DFT results

Calculations on a germanium vacancy defect in Al<sub>6</sub>Ge<sub>5</sub> [R-3c, no. 167] (crystallographic site 18e, x/a = 0.35, y/b = 0, z/c = 0.25) with HSE06 yield a (−1/0) defect level above the top of the valence band of 0.36 eV, a (−1/0) defect level below the bottom of the conduction band of 0.47 eV, a (−2/−1) defect level above the top of the valence band of 0.44 eV, a (−2/−1) defect level below the bottom of the conduction band of 0.39 eV, a (−3/−2) defect level above the top of the valence band of 0.63 eV and a (−3/−2) defect level below the bottom of the conduction band of 0.20 eV.

With r²SCAN, we obtain for HgCd5O6 [C2/m] a r.m.s. amplitude of vibration of oxygen parallel to the a axis at 298 K of 0.096 angstrom, a root mean square displacement (RMSD) of O along the crystallographic b axis at 298 K of 0.096 angstrom and a u<sub>rms</sub>,∥c(O, 298 K) of 0.097 angstrom.

Calculations on Ba<sub>3</sub>Fe<sub>2</sub>MoO<sub>9</sub> [P-3m1, no. 164] with r2SCAN with spin–orbit coupling yield a m<sub>orb</sub>(Fe) for M ∥ c of 0.020 μB and an orbital moment of Fe for a-axis magnetisation of 0.019 μB.

Calculations on the 197Au Mössbauer spectrum of Mg3Ag3AuZn2 [P-62m] with r²SCAN yield a quadrupole splitting ΔE<sub>Q</sub> of Au of 0.76 mm/s, a V<sub>zz</sub> at the Au nucleus of 7.14 ×10²¹ V/m² and an EFG asymmetry parameter η at the Au site of 0.00.

With r2SCAN+rVV10, we obtain for PtP<sub>2</sub>S<sub>6</sub> [R3, no. 146] a one-dimensional rms displacement of Pt atoms at 0 K of 0.031 angstrom, a one-dimensional rms displacement of P atoms at 0 K of 0.045 angstrom and a one-dimensional rms displacement of S atoms at 0 K of 0.053 angstrom.

With r²SCAN, we obtain for Ca<sub>2</sub>Ir<sub>2</sub>Sn [C2/c, no. 15] an Ir NQCC (absolute value) of 285 MHz and a frequency of the uppermost Ir NQR line of 154 MHz.

Calculations on a fluorine atom occupying a sulfur lattice site in rhombohedral MoS<sub>2</sub> (3a site at (0, 0, 0.42)) with HSE06 yield a (0/+1) defect level above the top of the valence band of 0.51 eV and a (0/+1) defect level below the bottom of the conduction band of 0.77 eV.

With r2SCAN with HSE06 band edges, we obtain for O on N's site in CaSiN2 [Pbca] (site 8c at 0.2 0.57 0.41, in the growth that favours it most) (remark: further charges may be stable) a ΔH<sub>f</sub> (E<sub>F</sub> = E<sub>VBM</sub> + E<sub>g</sub>/2) of 0.64 eV.

Calculations on Ba<sub>2</sub>CaRuO<sub>6</sub> [Fm-3m, no. 225] with r²SCAN yield a Curie point temperature of 85 K, a mean-field transition temperature T<sub>MF</sub> of 142 K, a Weiss temperature θ<sub>W</sub> of 142 K and a spin-wave bandwidth of 69 meV.

With r2SCAN+rVV10, we obtain for K3O [R-3] a nearest-neighbour K–O distance of 2.61 angstrom.

With r2SCAN with spin–orbit coupling, we obtain for Fe<sub>2</sub>Ni<sub>6</sub>Au [C2/m, no. 12] an orbital contribution to the Fe magnetic moment with spins oriented along [−0.59 0 1] of 0.052 μB, an orbital contribution to the Au magnetic moment with spins oriented along [−0.59 0 1] of 0.034 μB and a m<sub>orb</sub>(Fe) for M ∥ b of 0.056 μB.

With r2SCAN+rVV10, we obtain for Au-197 Mossbauer data on Rb<sub>4</sub>AuH<sub>2</sub>F [P2/m, no. 10] a quadrupole splitting ΔE<sub>Q</sub> of Au of 0.47 mm/s, a V<sub>zz</sub> at the Au nucleus of 4.35 ×10²¹ V/m² and an EFG asymmetry parameter η at the Au site of 0.31.

Calculations on perovskite CaOsO<sub>3</sub> with r²SCAN yield a V<sub>zz</sub> at the Os nucleus of -10.8 ×10²¹ V/m² and an EFG asymmetry parameter η at the Os site of 0.62.

Calculations on Y<sub>3</sub>Ir<sub>2</sub>Cu<sub>2</sub>Si<sub>4</sub> [Immm, no. 71] with r²SCAN yield a V<sub>zz</sub> at the Ir nucleus of 5.89 ×10²¹ V/m², an EFG asymmetry parameter η at the Ir site of 0.08, an Ir NQCC (absolute value) of 116 MHz and a frequency of the uppermost Ir NQR line of 58.1 MHz.

Calculations on ScPtIn [Pnma, no. 62] with r²SCAN yield a V<sub>zz</sub> at the Pt nucleus of 27.7 ×10²¹ V/m² and an EFG asymmetry parameter η at the Pt site of 0.44.

With r2SCAN with spin–orbit coupling, we obtain for Hf<sub>6</sub>FeIn<sub>2</sub> [P-62m, no. 189] a m<sub>orb</sub>(Fe) for M ∥ c of 0.026 μB.